Simulation summary

According to RPBE-D3//r2SCAN+rVV10, GeH4 adsorbed on an α-cristobalite SiO2(101) slab carrying 4.9 Si-CH3 per nm² (associative (non-dissociative) adsorption at 0.61 nm⁻²) (remark: not checked against measurements) has an adsorption energy (negative if bound) of -0.19 eV.